Calculated properties

ordered PbHf0.5Ti0.5O3 (Pmm2, no. 25), +0.8% biaxial strain in the (001) plane
functional: PBE+U
remark: doubtful
hole eff. mass (directional harmonic avg.): 0.575 mₑ

ordered SrHf0.5Ti0.5O3 (P4/mmm, no. 123), -1.5% biaxial strain in the (100) plane
functional: r²SCAN
hole eff. mass (directional harmonic avg.): 1.248 mₑ

HfGeSiO6 (P2, no. 3)
functional: GGA-PBE
remark: doubtful
hole eff. mass (directional harmonic avg.): 2.635 mₑ

SrSc2HfO6 (R32)
functional: GGA-PBE
hole eff. mass (directional harmonic avg.): 0.843 mₑ

ordered W0.25Mo0.75Se0.5Te1.5 (P3m1, no. 156)
functional: rev-vdW-DF2
remark: doubtful
hole eff. mass (directional harmonic avg.): 1.722 mₑ

ZnSnO2 (P4/nmm, no. 129)
functional: PBEsol+D3(BJ)
hole eff. mass (directional harmonic avg.): 0.642 mₑ

SnPt2S6 (P-31m, no. 162), -1% biaxial strain in the (0001) plane
functional: rev-vdW-DF2
hole eff. mass (directional harmonic avg.): 0.735 mₑ
elastic strain energy: 2.383 meV atom⁻¹
half-trace of the in-plane stress tensor (compression negative): -1.834 GPa

ZrSn3S8 (P-3m1, no. 164)
functional: r²SCAN+rVV10
hole eff. mass (directional harmonic avg.): 0.747 mₑ

SiO2 (P6222), +1.5% uniaxial strain along [1-100]
functional: GGA-PBEsol
remark: doubtful
hole eff. mass (directional harmonic avg.): 2.475 mₑ

MgCd4S4Se (I-4m2)
functional: DFT-LDA
hole eff. mass (directional harmonic avg.): 0.338 mₑ

ScInO3 (R32, no. 155)
functional: r²SCAN+rVV10
hole eff. mass (directional harmonic avg.): 1.430 mₑ

ordered SnS1.75Se0.25 (R3m, no. 160)
functional: GGA-PBE
remark: doubtful
hole eff. mass (directional harmonic avg.): 0.995 mₑ

Sc5Al2N7 (R-3m), -1% uniaxial strain along [0001]
functional: GGA-PBE
remark: doubtful: the gap is so narrow that the bands may be inverted
hole eff. mass (directional harmonic avg.): 0.416 mₑ

Ba2AgInO4 (P4/mmm)
functional: GGA-PBE
remark: doubtful
hole eff. mass (directional harmonic avg.): 0.651 mₑ
Hill shear modulus: 17.29 GPa
Young's modulus E in the Hill approximation: 48.28 GPa
Voigt-Reuss-Hill Poisson ratio ν_VRH: 0.396

ordered In0.2Ga0.8P0.6As0.4 (R3m, no. 160)
functional: GGA-PBE
hole eff. mass (directional harmonic avg.): 0.165 mₑ

TiSiO4 (titanium orthosilicate) (F-43m, no. 216), at 4 GPa
functional: GGA-PBEsol
remark: doubtful
hole eff. mass (directional harmonic avg.): 1.611 mₑ

ScGaN2 (R-3m)
functional: optB88-vdW
hole eff. mass (directional harmonic avg.): 0.620 mₑ

trigonal elemental selenium
functional: r²SCAN+D3(BJ)
hole eff. mass (directional harmonic avg.): 0.391 mₑ
lab value: hole mass 1.4 m_e (trigonal, density-of-states)

BaHfO2S (P4/mmm, no. 123), on the lattice of PbHfO2S
functional: r²SCAN
remark: doubtful
hole eff. mass (directional harmonic avg.): 1.552 mₑ

Li2ZrTeO6 (R3, no. 146)
functional: LDA+SOC
hole eff. mass (directional harmonic avg.): 2.328 mₑ

BAl3As4 (Amm2, no. 38), +1.5% biaxial strain in the (100) plane
functional: GLLB-SC
hole eff. mass (directional harmonic avg.): 0.208 mₑ

glaserite-type K3NaSe2O8 (P-3m1), +3% uniaxial strain along [1-100]
functional: rVV10
remark: doubtful
hole eff. mass (directional harmonic avg.): 4.071 mₑ

Ge3HfTi2O9 (P4mm, no. 99)
functional: rVV10
hole eff. mass (directional harmonic avg.): 0.738 mₑ

ScTaN2F2 (P-4m2, no. 115)
functional: rev-vdW-DF2
remark: doubtful
hole eff. mass (directional harmonic avg.): 0.935 mₑ